Simulation summary

Formula; System; Theory; Remark; Result
the reaction Cu(dmap)2* → Cu(CH3N(CH3)CH2CH(CH2)O)(dmap)* + H* on Al-terminated θ-CuAl2(001) precovered with 5.5 CH3 per nm²; 1.83 nm² cell, dmap: 1-dimethylamino-2-propoxide; r2SCAN+rVV10//rev-vdW-DF2; "the same calculation in rev-vdW-DF2 missed its lab check on clean surfaces' barriers; the surface itself rearranges; the layer rearranges into a higher form than its reference, and a lower one may exist"; "activation energy from the adsorbed reactant 1.68 eV; E_TS − E(gas-phase reactant) -2.12 eV"
CH3CH(CH3)C(CH3)CH3(a) → CH3C(CH3)C(CH3)CH3(a) + H(a) on the (110) face of CsCl-prototype RuSi terminated by both Ru and Si; -; optB88-vdW//rev-vdW-DF2; the same calculation in rev-vdW-DF2 missed its lab check; activation energy from the adsorbed reactant 0.44 eV
surface reaction cyclo[C(C(C)(CH2))CHCHC(CH2)CHCH](a) → cyclo[C(C(C)(CH))CHCHC(CH2)CHCH](a) + H(a) on the Ru(0001) facet; -; optB88-vdW//rev-vdW-DF2; the same calculation in rev-vdW-DF2 missed its lab check; activation energy from the adsorbed reactant 0.85 eV
CH3C* dissociation to CH2C* + H* at the (321) surface of molybdenum; -; rev-vdW-DF2; this method missed its lab check; activation energy from the adsorbed reactant 0.27 eV
surface decomposition of BBB* to B2* + B* on the Al termination of Al3Ti(110); -; rev-vdW-DF2; "this method missed its lab check; the surface itself rearranges; the saddle has no imaginary mode on a rigid slab"; activation energy from the adsorbed reactant 1.29 eV
PF2O* dissociation to PFO* + F* at the (111) surface of iridium; -; RPBE//rev-vdW-DF2; -; activation energy from the adsorbed reactant 1.52 eV
the reaction HCO* → CH* + O* on Al/Co-terminated CoAl(110); -; r2SCAN+rVV10//rev-vdW-DF2; "the same calculation in rev-vdW-DF2 missed its lab check; the slab's lower magnetic state isn't used"; activation energy from the adsorbed reactant 0.51 eV
surface reaction CHNH2* → CNH2* + H* on the Al-terminated γ-TiAl(110) surface; -; optB88-vdW//rev-vdW-DF2; the same calculation in rev-vdW-DF2 missed its lab check; activation energy from the adsorbed reactant 0.36 eV
Ti(HBr)(NH)(ads) → Ti(NH)(ads) + HBr(ads) on mixed-terminated (N/Ti) TiN(100); -; rev-vdW-DF2; "this method missed its lab check; freeing the products takes more than this barrier; a reactant or product has no intact minimum"; activation energy from the adsorbed reactant 0.40 eV
*MoOI2 → *MoI2 + *O on t-MoSi2(112) (tetragonal phase, Si-terminated); -; RPBE//rev-vdW-DF2; -; activation energy from the adsorbed reactant 0.31 eV
the reaction Mo(C6H6)2* → Mo(cyclo[CCHCHCHCHCH])(C6H6)* + H* on Si-terminated Mo3Si(110); -; RPBE//rev-vdW-DF2; the barrier may be too low, as DFT didn't follow the whole path; "activation energy from the adsorbed reactant 1.02 eV; E_TS − E(gas-phase reactant) 0.99 eV"
CHOH* dissociation to COH* + H* at the (111) surface of copper; -; rev-vdW-DF2; this method missed its lab check; activation energy from the adsorbed reactant 0.78 eV